r²SCAN+rVV10 run on 2D heterojunction of monolayer SnS₂ and polar α-In₂Se₃-structured monolayer Ga₂Se₃, 1×1 SnS₂ on the tetrahedral side of a 1×1 polar layer strained to match, P toward SnS₂ (remark: not checked against measurements; rough, as the gap is nearly or fully closed) finished: CBO (SnS₂ CBM minus polar-layer CBM) = -1.337 eV, SnS₂ CBM referenced to the vacuum level on the polar-layer side = -6.084 eV
HSE06 run on stack of pseudomorphic Si0.75Ge0.25 on Si(001), interface no. 1 (remark: not checked against measurements) finished: conduction band offset (CBM of Si less that of Si0.75Ge0.25) = -0.05 eV
HSE06 run on stack of pseudomorphic Ge on Si0.25Ge0.75(001), interface no. 2 (remark: not checked against measurements) finished: conduction band offset (CBM of Si0.25Ge0.75 less that of Ge) = -0.05 eV
HSE06 run on a stack of pseudomorphic Ge on Si(001), interface 2 (remark: not checked against measurements) finished: conduction band offset (CBM of Si less that of Ge) = -0.28 eV
TASK run on stack of pseudomorphic Si0.5Ge0.5 on Si(001), interface no. 1 (remark: not checked against measurements) finished: conduction band offset (CBM of Si less that of Si0.5Ge0.5) = -0.20 eV
TASK run on GaN(0001)/Al₀.₅Ga₀.₅N heterostructure with Al₀.₅Ga₀.₅N pseudomorphic to GaN, IF1, GaN(0001) Ga-face/Al₀.₅Ga₀.₅N (remark: the alloy is an ordered stand-in; not checked against measurements) finished: conduction band offset (CBM of Al0.5Ga0.5N less that of GaN) = 0.69 eV
r²SCAN+rVV10 run on one layer of MoS₂ placed on one layer of In₂Se₃ in its polar α phase, √7×√7 on 2×2 cells, rotated by 19°, the polar layer strained to fit, the polar layer's dipole towards MoS2, which lies on its fourfold side (remark: not checked against measurements) finished: CBO (MoS₂ CBM minus polar-layer CBM) = 0.191 eV, MoS₂ CBM referenced to the vacuum level on the polar-layer side = -5.614 eV
r2SCAN run on GaN(0001)/Al₀.₂₅Ga₀.₇₅N heterostructure with Al₀.₂₅Ga₀.₇₅N pseudomorphic to GaN, IF1, GaN(0001) Ga-face/Al₀.₂₅Ga₀.₇₅N (remark: the alloy is an ordered stand-in; not checked against measurements) finished: conduction band offset (CBM of Al0.25Ga0.75N less that of GaN) = 0.32 eV
rev-vdW-DF2 with spin-orbit coupling run on monolayer GaSe-type AlS on a polar monolayer of CuInP2S6, √3×√3 on 1×1 cells, rotated by 30°, the polar layer strained to fit, the polar layer's dipole towards GaSe-type AlS, which lies on its side with the Cu (remark: not checked against measurements) finished: conduction band offset (GaSe-type AlS's edge minus the polar layer's) = 0.124 eV, conduction band edge of GaSe-type AlS relative to the vacuum below the polar layer = -4.805 eV
rev-vdW-DF2 with spin-orbit coupling run on monolayer GaS on a polar monolayer of α-In2Se3, 2×2 on √3×√3 cells, rotated by 30°, the polar layer strained to fit, the polar layer's dipole towards GaS, which lies on its fourfold side (remark: not checked against measurements) finished: CBO (GaS CBM minus polar-layer CBM) = 0.791 eV, GaS CBM referenced to the vacuum level on the polar-layer side = -5.110 eV